DFT results

| Compound | Symmetry | Case | Functional | Remark | Result |
|---|---|---|---|---|---|
| amorphous In-Zn oxide (In:Zn = 1:5) | - | Zn atom (bonded to 5 O at 1.95 to 2.24 Å), defect-free, quenched sample 2 | HSE06 on r2SCAN geometries | such values missed their lab check; a learned potential made the glass | C_Q(⁶⁷Zn) -18.8 MHz |
| wurtzite Al0.75Sc0.25N with Si on 6.25% of the cation sites and compensating vacancies on 2.08% of the cation sites | - | (0001) film at -3% biaxial strain, one quasi-random Al32Sc12Si3N48 cell | r2SCAN+rVV10 | - | mass density ρ 3.465 g/cc; effective polar phonon frequency normal to the c axis 640 cm⁻¹; effective IR-active phonon frequency for E ∥ c 552 cm⁻¹ |
| gas-phase dissociative ionization e⁻ + SiMe2(NC4H8) → SiMe(NC4H8) + CH3⁺ + 2 e⁻ | - | ligand: pyrrolidino | CCSD(T)//ωB97X-D3(BJ) | not checked against measurements | thermochemical reaction threshold ΔE(0 K) 11.79 eV |
| ZB indium(III) phosphide | - | sodium diffusing interstitially, path: the lowest for long-range travel, charge +1 | HSE06 | the same calculation in r2SCAN missed its lab check | migration volume ΔV_m = ∂E_m/∂P 3.0 Å^3; rate of change of the diffusion barrier with equibiaxial tensile strain in the (001) plane -12 meV/%; min. dE_m/dε over orientations (uniaxial stress ∥ [110], tensile ε > 0) -28 meV/%; maximum strain derivative of the migration barrier over orientations, uniaxial stress along [110] (tensile strain positive) 17 meV/% |
| the reaction Ni(Cp)* → Ni(cyclo[CCHCHCHCH])* + H* on Ni-terminated δ-Ni2Si(100) (axes b < a < c) | - | - | rev-vdW-DF2 | this method missed its lab check | activation barrier relative to the adsorbed reactant 0.79 eV |
| dissociation of adsorbed CHNH into CNH* and H* on Si-terminated CoSi₂(111) | - | - | harmonic transition-state theory on RPBE//rev-vdW-DF2 | the barrier may be too low, as DFT didn't follow the whole path | base-10 logarithm of the forward reaction rate constant in s⁻¹ at 200 °C 1.8; base-10 logarithm of the forward reaction rate constant in s⁻¹ at 300 °C 3.9; base-10 logarithm of the forward reaction rate constant in s⁻¹ at 400 °C 5.3; log10 of the site-normalized backward rate constant in s⁻¹ at unit coverages, 300 °C 3.0 |
| a-InGaZnO₄ at a low density of 5.24 g/cm³ | - | Zn atom (bonded to 3 O; 3.12 Å from the defect) at an O vacancy (charge +2; the missing O was bonded to 1 In, 1 Ga and 1 Zn; nearest metals In at 1.8 Å, Zn at 2.1 Å, Ga at 2.5 Å, Zn at 2.8 Å and Zn at 3.1 Å) | r2SCAN | not checked against measurements; a learned potential made the glass; includes a lasting rearrangement of the glass; without the cell's charged background, about 0.2 eV higher per unit of positive charge; with the core hole its sign may differ | initial-state Zn 1s core-level binding energy shift relative to the Zn average in the defect-free film 0.38 eV; defect-induced initial-state shift in the Zn 1s binding energy of the same atom 0.18 eV |
| amorphous phase of In-Ga-Zn-O with 2:3:1 cation stoichiometry | - | Ga atom (bonded to 5 O; 3.43 Å from the defect) at an O vacancy (charge +2; the missing O was bonded to 1 In and 2 Ga; nearest metals Ga at 2.2 Å, In at 2.3 Å, Ga at 2.4 Å, Ga at 3.4 Å and Zn at 3.5 Å) | LAK on r2SCAN geometries | such values missed their lab check; a learned potential made the glass | C_Q (e²qQ/h) of ⁷¹Ga -18.7 MHz |
| 2×1-reconstructed Si(100) surface with each dimer atom capped by a single hydrogen atom | - | reaction Si-H* + SiH3(NSi2H6) → Si-NSi2H6* + SiH4 (ligand's swap with surface hydrogen), 1.18 nm² cell | HSE06-D3(BJ)//r2SCAN+rVV10 with a ωB97M-V cluster correction | not checked against measurements | E_ads before reaction (negative = bound) -0.60 eV; net energy change from isolated reactants to isolated products -0.30 eV; pre-desorption reaction energy E_rxn (vs. separated reactants) -0.51 eV; ΔE for desorption of the volatile product 0.21 eV |
| asymmetric 44.4° grain boundary (1 -11 5)/(-1 -1 1) (Σ21) in fcc Ir | - | - | r2SCAN | not checked against measurements | E_GB 1.76 J/m^2 |
| parallel-oriented WS₂ bilayer during a lateral shift of its top layer from AbA BcB to AbA CaC stacking | - | under a vertical pressure of 0.5 GPa, sites lettered from the bottom, anions in capitals | optB86b-vdW | not checked against measurements; sensitive to the choice of valence shells | shear-type domain boundary energy (Frenkel-Kontorova) 1.062 eV/nm; tensile domain wall energy (Frenkel-Kontorova model) 1.688 eV/nm; tensile domain wall thickness in the FK model 6.26 nm |
| alpha-quartz silicon dioxide | P3₂21, #154 | complex of a carbon atom occupying a silicon lattice site and an interstitial copper atom, charge +2, spin 1/2, about C1 symmetry, nucleus: C with 3 O at 1.27 to 1.30 Å, part of the defect, 3.39 Å from the atom with the most spin | PBEsol on HSE06 geometries | - | carbon-13 contact hyperfine coupling -0.04 MHz; b(¹³C) (where A∥ = a + 2b) 0.48 MHz; Voronoi atomic spin population ρ 0.000 electrons |
| the aqueous cleavage of the Si-O bond of Si(OSiH3)(CH3)2-OSiH3 (a cluster model of a low-k organosilicate) by OH⁻ | - | 3 further explicit waters, etchant at 1 mol/L, associative path | ωB97M-V/SMD//B3LYP-D4 | this method missed its lab check; the change with temperature is unreliable | activation free energy at 80 °C (largest rise from the reactants or any earlier minimum) 74.4 kJ mol⁻¹; log10 of the pseudo-first-order Eyring rate constant per bond in s⁻¹ at 80 °C and 1 mol/L etchant 1.9 |
| monoclinic zirconium dioxide | P2₁/c, #14 | osmium atom occupying a zirconium lattice site, net spin 1 μB at charge -3 and 0 μB at charge -4, in a metastable form at charge -4 | r2SCAN | one charge is never the lowest (negative U); it has rearranged away from the named sites; one charge would lose its carrier to a band; such barriers missed their lab check, and real ones can be far lower | classical electron capture barrier at charge -3 from the configuration coordinate diagram 0.26 eV; E_b (Marcus), electron capture, q = -3 0.25 eV |
| gas-phase reaction Al(CH3CH(CH3)O)(CH3)2 + SiH(OSiH3)3 → Al(Si(OSiH3)3)(CH3)2 + CH3CH(CH3)OH | - | second reactant: a molecular model of a hydride; surface modeled: silica | transition-state theory with Eckart tunneling on r2SCAN-D4//ωB97X-D3(BJ) | not checked against measurements; another of the model's groups binds in the highest saddle, which may lie too low | log10(k_∞/cm³ molecule⁻¹ s⁻¹) at 100 °C -33.1; log10(k_∞/cm³ molecule⁻¹ s⁻¹) at 200 °C -29.6; log10(k_∞/cm³ molecule⁻¹ s⁻¹) at 300 °C -27.3; log10(k_∞/cm³ molecule⁻¹ s⁻¹) at 400 °C -25.6 |
| rutile (100) TiO₂/SiO₂ SL | - | 5 and 1 cation planes in turn, stress-free, space group P2/m, the ideal rutile cell's axes, single domain at 0 K and fixed strain | PBEsol | the same calculation in r2SCAN+rVV10 missed its lab check; undoped rutile TiO2 comes out much too soft | avg. static dielectric constant κ 145; static dielectric constant perpendicular to the layers 67.9; a-axis static dielectric constant 68.0; static κ along the b axis 80.0; static ε_r along c 288 |
| wurtzite AlN alloyed with Sb at 16.7% of the cation sites | - | stress-free, one quasi-random Al40Sb8N48 cell | r2SCAN+rVV10 | this method missed its lab check | k_t^2 1.5 % |
| HfO2 | Pca21 | Ta on Hf's site, net spin 0 μB at charge +1 and 1 μB at charge 0 | HSE06 | such values missed their lab check | energy released on relaxing charge state +1 from the equilibrium geometry of charge state 0 to its own 0.93 eV; Huang–Rhys factor S for relaxation in charge state +1 from the geometry of charge state 0 17; effective phonon energy ħΩ in charge state +1, along the +1/0 configuration coordinate 48 meV; energy released on relaxing charge state 0 from the equilibrium geometry of charge state +1 to its own 0.89 eV; Huang–Rhys factor S for relaxation in charge state 0 from the geometry of charge state +1 17; effective phonon energy ħΩ in charge state 0, along the +1/0 configuration coordinate 45 meV |
| gaseous MoH2F⁻ | - | quintet, anion of: fluorodihydridomolybdenum | ωB97X-D3(BJ) | - | distance from the molybdenum centre to a ligand hydrogen atom 1.778 Å; distance between the molybdenum and fluorine atoms 2.032 Å; F–Mo–H angle 137 deg; θ(H–Mo–H) 87 deg |
| nickel monosilicide | Pnma, #62 | free-standing 1.17 nm thick (010) film, 7 atomic layers, 300 K, current along [001] | RPBE on rescaled r2SCAN geometries | not checked against measurements | conductance per unit width in the ballistic limit 6.80 G₀/nm; G_ballistic/A 0.444 ×10¹⁵ S/m²; ratio of ballistic conductance per cross-sectional area to that of the bulk 0.907; ratio of electrical conductivity to that of the bulk for a common constant relaxation time 0.606 |
| aqueous cleavage of the Si-O bond of SiF3-OGe(OH)3 (a cluster model of SiGe's oxide) by water (helped by H3PO4) | - | 3 further explicit waters, etchant at 1 mol/L, an alternative to the lowest path found, associative path | LC-ωPBE-D3(BJ)/SMD//B3LYP-D4 | this method missed its lab check | activation free energy at 25 °C (largest rise from the reactants or any earlier minimum) 49.1 kJ mol⁻¹ |
| Te diffusion along the Σ5 (210)[001] symmetric tilt grain boundary in fcc Ag | - | - | PBEsol | the same calculation in r2SCAN missed its lab check | ΔE_seg (reference: most stable solute site in bulk Ag, negative = segregation favored) -0.64 eV |
| zirconium monocarbide | Fm3̄m, #225 | dissolved Cu, rich limits set by the pure elements or spontaneous vacancies, ignoring other compounds | r2SCAN | this method missed its lab check | Q (V_C mechanism, equilibrium, Zr-rich, from the most stable site) 2.92 eV; equilibrium E_a for C-vacancy-assisted diffusion from the ground-state site, C-rich 4.06 eV |
| peroxide center from intrinsic hole trapping (q = +2) in amorphous indium-gallium-zinc oxide with a metal atom ratio of 4:1:1 | - | on atoms within a few Å of an O site at the top of the valence band, originally bonded to Zn at 2.01 Å, Zn at 2.02 Å, In at 2.13 Å, In at 2.27 Å, Fermi level at the conduction band minimum, against the perfect film | HSE06 | a learned potential made the glass; not checked against measurements, and a related check on crystals missed; one site in one model | energy required to form the defect in charge state +2 2.17 eV |